AuLi2Zn (F-43m)
functional: GGA-PBEsol
νH: 0.348
elastic stiffness coefficient c11: 117.3 GPa
elastic stiffness coefficient c12: 19.53 GPa
elastic stiffness coefficient c13: 62.61 GPa
elastic stiffness coefficient c33: 74.76 GPa
elastic stiffness coefficient c44: 48.74 GPa

Sn6SiO8 (F-43m)
functional: LDA
νH: 0.316
polycrystalline longitudinal elastic wave velocity vl: 3.772 km/s
polycrystalline transverse sound velocity: 1.955 km/s
Debye temperature derived from elastic moduli: 250.5 K

NaCaCoH6 (F-43m)
functional: LDA
νH: 0.219
polycrystalline longitudinal elastic wave velocity vl: 6.061 km/s
polycrystalline transverse sound velocity: 3.634 km/s
Debye temperature derived from elastic moduli: 581.0 K

Tl4As3Bi (P-43m)
functional: GGA-PBEsol
νH: 0.352
polycrystalline longitudinal elastic wave velocity vl: 2.718 km/s
polycrystalline transverse sound velocity: 1.298 km/s
Debye temperature derived from elastic moduli: 135.9 K